First-principles data

formula & space group & case & functional & remark & volume [Å³/atom] \\
\hline
La₂Pt₃Cd₃ & Amm2 & - & DFT (PBEsol) & - & 22 \\
NiCu₄Ag₂In₂ & C2/m & - & SOGGA & - & 14 \\
CdSnAs2 & Ama2 & - & DFT (r2SCAN) & - & 29 \\
L12 Pt₃Al & - & (110) biaxial strain, ε = +1.6% & LAK & - & 15 \\
CH₄P₂S & P2₁2₁2 & 0.5 GPa & BEEF-vdW & - & 18 \\
Al₂B₄As₃PSb₂ & Cm & -1.5% [010] uniaxial strain & DFT (PBEsol) & - & 18 \\
AlBrI₂ & P1̄ & 2 GPa & PET-OMat-S+D3(BJ) (machine-learned potential) & - & 33 \\
TiMoMn₄ & F4̄3m & (001) biaxial strain, ε = -0.8% & DFT (r2SCAN) & - & 12 \\
SiGe & R3m & - & DFT (r2SCAN) & - & 21 \\
Al₄N₂AsSb & Pmm2 & - & DFT (r2SCAN) & doubtful: the k-mesh, or the interpolation on it, may be too coarse & 16 \\
La₆BiSe₈ & Fm3̄m & - & PET-OMat-S (machine-learned potential) & - & 30 \\
Lu₂C₂N₄O & C2/c & (001) biaxial strain, ε = -1% & DFT (PBEsol) & - & 11 \\
Zn₃N₂ & I4/mmm & - & DFT (PBEsol) & - & 12 \\
Sn₂GeSi₅ & Ima2 & - & DFT (PBEsol) & - & 24 \\
Ti₂NbVSi₄ & Pmmm & (010) biaxial strain, ε = -1.5% & OFR2 & - & 14 \\
Fr3RbCu4 & Pmmm & +1% biaxial strain in the (001) plane & r²SCAN+rVV10+SOC & - & 38 \\